{"compound": "In2TeS", "system": "P atom occupying a S lattice site in a sheet, 1 in 9", "method": "r2SCAN meta-GGA", "remark": "doubtful", "CBM depth below vacuum [eV]": 5.54}
{"compound": "BiSeBr (bismuth selenide bromide)", "system": "neutral Bi-on-Br antisite defect in a sheet, 36-atom cell, from the pure elements", "method": "HSE06 hybrid DFT", "formation enthalpy [eV]": 2.83}
{"compound": "monoclinic In4Ga2SbP5", "space_group": "#12", "method": "PET-OMat-S (machine-learned potential)", "remark": "doubtful", "mixing energy relative to In2GaSb3 and In2GaP3 in the C2/m structure [meV atom⁻¹]": 11.25}
{"compound": "rhombohedral NiGeO3", "space_group": "#148", "system": "(11-20) surface, 7.4 Å film", "method": "PBEsol+DMFT", "max. long-lived d moment (PM state) [Bohr magnetons]": 1.918, "instantaneous d-shell moment (maximum over sites) [Bohr magnetons]": 1.945}
{"compound": "tetragonal RbCl2F", "space_group": "#123", "system": "(1 1 0) surface, 14.0 Å film", "method": "WC", "CBM depth below vacuum [eV]": 3.78}
{"compound": "orthorhombic intermetallic Ni5In2Sn", "space_group": "#65", "method": "HSE03", "remark": "doubtful: it includes the strain energy of another functional's geometry", "mixing energy relative to Ni5In3 and Ni5Sn3 in the Cmmm structure [meV atom⁻¹]": -11.38}
{"compound": "monoclinic CsKCdPbO4", "space_group": "#10", "method": "BLYP", "remark": "doubtful: it includes the strain energy of another functional's geometry", "formation energy [eV atom⁻¹]": -1.10}
{"compound": "CrB-type scandium monosilicide", "space_group": "#63", "system": "Au atom occupying a Sc lattice site, 1 in 14", "method": "r2SCAN meta-GGA", "density of states N(E) averaged over approximately EF ± 0.4 eV [states/eV per atom]": 0.475}
{"compound": "orthorhombic Ga (elemental gallium)", "space_group": "#63", "system": "(1 1 0) surface, 10.5 Å film", "method": "SOGGA", "density of states N(E) averaged over approximately EF ± 0.4 eV [states/eV per atom]": 0.406}
{"compound": "Li2TeI6", "space_group": "R-3", "system": "sheet, 2 layers", "method": "r2SCAN+D3(BJ)", "CBM depth below vacuum [eV]": 4.33}
{"compound": "rhombohedral intermetallic Sc4PdNi2Zn", "space_group": "#166", "system": "(10-10) surface, 3.9 Å film", "method": "DFT (PBEsol)", "density of states N(E) averaged over approximately EF ± 0.2 eV [states/eV per atom]": 0.843}
{"compound": "orthorhombic Y3RhPd2InSn2", "space_group": "#38", "system": "(1 1 0) surface, 7.1 Å film", "method": "HISS", "theoretical E_gap [eV]": 0.00}
{"compound": "tetragonal intermetallic ScPtAg", "space_group": "#129", "system": "(0 0 1) surface, 8.7 Å film", "method": "DFT (PBEsol)", "work function [eV]": 4.73}
{"compound": "trigonal Nb5WC2N4", "space_group": "#156", "system": "P atom occupying a N lattice site (site 4 of 4), 1 in 16", "method": "DFT (PBEsol)", "density of states N(E) averaged over approximately EF ± 0.4 eV [states/eV per atom]": 0.303}
{"compound": "SrLa5In6", "space_group": "Immm", "system": "(001) surface, 8.3 Å film", "method": "HSE06 hybrid DFT", "work function [eV]": 3.35}
{"compound": "NbFe2In", "space_group": "Fm-3m", "system": "neutral In-on-Nb antisite, 32-atom cell, from the pure elements", "method": "HSE06 hybrid DFT", "remark": "doubtful: it includes the strain energy of another functional's geometry", "formation enthalpy [eV]": 3.19}
{"compound": "monoclinic ScInGaAlN4", "space_group": "#6", "method": "PET-MAD-S 1.6 (machine-learned potential)", "formation energy [eV atom⁻¹]": -0.99}
{"compound": "monoclinic Cd4Zn6SeS3Te6", "space_group": "#8", "method": "PET-MAD-S 1.6+D3(BJ) (machine-learned potential)", "bulk modulus [GPa]": 51}
{"compound": "orthorhombic zirconium zinc oxide (Zr3ZnO)", "space_group": "#63", "system": "(1 1 0) surface, 6.5 Å film", "method": "r2SCAN meta-GGA", "surface energy σ [J/m^2]": 1.90}
{"compound": "RuO2", "space_group": "Pa-3", "system": "Pt substituting for Ru, 1 in 8", "method": "HISS", "density of states N(E) averaged over approximately EF ± 0.4 eV [states/eV per atom]": 0.180}
{"compound": "trigonal Sn5Ge10Si", "space_group": "#156", "method": "M06-2X", "remark": "doubtful", "theoretical largest Eg near the Fermi energy [eV]": 1.098, "theoretical energy of the lowest unoccupied state relative to the highest occupied state [eV]": 1.098}
{"compound": "cubic intermetallic TiNi4Au", "space_group": "#216", "system": "neutral Ti vacancy, 24-atom cell, from the pure elements", "method": "DFT (PBEsol)", "formation enthalpy [eV]": 4.79}
{"compound": "orthorhombic LiInS2 (lithium indium sulfide)", "space_group": "#33", "system": "(1 0 0) surface, 6.9 Å film", "method": "DFT (PBEsol)", "surface energy σ [J/m^2]": 0.52}
{"compound": "tetragonal intermetallic CrIr5", "space_group": "#123", "method": "PET-OMat-S (machine-learned potential)", "remark": "without LO-TO splitting", "maximum zone-center phonon frequency (no LO-TO splitting) [cm⁻¹]": 257}
{"compound": "tetragonal intermetallic AuCu2In", "space_group": "#119", "system": "neutral In-on-Au antisite defect, 36-atom cell, from the pure elements", "method": "HSE06 hybrid DFT", "remark": "doubtful: it includes the strain energy of another functional's geometry", "formation enthalpy [eV]": 0.84}
{"compound": "tetragonal intermetallic Sc5ZrAu4", "space_group": "#123", "method": "DFT-LDA", "theoretical E_gap [eV]": 0.00}
{"compound": "Zr2Cu2Si2AsP", "space_group": "P4mm", "system": "Mn substituting for Cu, 1 in 8", "method": "PBEsol+DMFT", "max. long-lived d moment (PM state) [Bohr magnetons]": 2.770, "instantaneous d-shell moment (maximum over sites) [Bohr magnetons]": 3.055}
{"compound": "FeAl3Si2", "space_group": "Pbcn", "system": "Ge substituting for Al (10-fold site), 1 in 12", "method": "rMS-RPBEl", "remark": "doubtful", "density of states N(E) averaged over approximately EF ± 0.4 eV [states/eV per atom]": 0.260}
{"compound": "ZrRhAs", "space_group": "P31m", "system": "neutral As-on-Rh antisite, 27-atom cell, from the pure elements", "method": "TM", "remark": "doubtful: it includes the strain energy of another functional's geometry", "formation enthalpy [eV]": 2.15}
{"compound": "orthorhombic intermetallic Ca2Ag4Al5", "space_group": "#69", "system": "neutral Ca vacancy, 33-atom cell", "method": "r2SCAN+D3(BJ)-ATM", "density of states N(E) averaged over approximately EF ± 0.4 eV [states/eV per atom]": 0.324}
{"compound": "Rb2MgCl2Br2", "space_group": "I4/mmm", "system": "(100) surface, 5.0 Å film", "method": "vdW-DF-cx", "remark": "doubtful: it includes the strain energy of another functional's geometry", "surface energy σ [J/m^2]": 0.32}
{"compound": "monoclinic intermetallic AgCu4Zn8", "space_group": "#12", "system": "neutral Zn vacancy (site 3 of 4), 26-atom cell, from the pure elements", "method": "r2SCAN meta-GGA", "remark": "doubtful", "formation enthalpy [eV]": 1.24}